Calculations on ZrGe₂ (zirconium digermanide) (P6₂22) with PBEsol yield a heat of formation of -0.63 eV/atom.
With AM05, we obtain for CaMnRuGe₂ (I4̄m2) (120° spin-spiral state) a magnetization M of 0.00 μB/atom.